First-principles data

Co₅CuGa₄ (P4/mmm), (101)-oriented surface, d_slab = 11.1 Å by GGA-PBEsol -> magnetic moment 0.19 μB per atom
EuAuAs (P63/mmc), (11-20) surface, 6.6 Å film by HISS -> magnetic moment 2.33 μB per atom
MnPd4 (I4/m), (110) surface, 8.6 Å film by r²SCAN (remark: not the ground state) -> magnetic moment 1.08 μB per atom
β-Co2As2O7 (C2/m), (110) surface, 14.9 Å film by GGA-PBEsol -> magnetic moment 0.55 μB per atom
Fe₄GaZn (C2/m), (110)-oriented surface, d_slab = 3.5 Å by GGA-PBEsol -> magnetic moment 1.74 μB per atom
Ni₇Pd₃ (C2/m) by HSE06 -> magnetic moment 0.71 μB per atom
NpAu2Si2 (I4/mmm), (100) surface, 8.3 Å film by r²SCAN -> magnetic moment 0.87 μB per atom
ZrSc2Ir6Co3 (C2/m) by r2SCAN+rVV10 -> magnetic moment 0.58 μB per atom